{"formula": "TlCu2InCl6", "sg": "R-3", "case": "Al substituting for In, 1 in 4", "xc": "HSE06 hybrid DFT", "calculated width of the largest electronic gap close to EF [eV]": 2.888, "calculated electronic gap between occupied and empty levels [eV]": 2.888}
{"formula": "Co₂AlSi₂", "sg": "P-3m1", "case": "niobium dopant on an aluminum site, 1 in every 6 substituted", "xc": "WC", "density of electronic states g(E) within roughly 0.4 eV on either side of the Fermi level [states/eV per atom]": 0.306}
{"formula": "Hf₂ZrC₂N", "sg": "P-3m1", "case": "(10-10) surface, 5.6 Å thick film", "xc": "r2SCAN meta-GGA", "density of electronic states g(E) within roughly 0.2 eV on either side of the Fermi level [states/eV per atom]": 0.530}
{"formula": "Sc₃AuO", "sg": "I4/mcm", "case": "neutral gold monovacancy, 30-atom host supercell, chemical potentials taken from the elemental phases", "xc": "DFT (PBEsol)", "formation energy E_f [eV]": 4.06}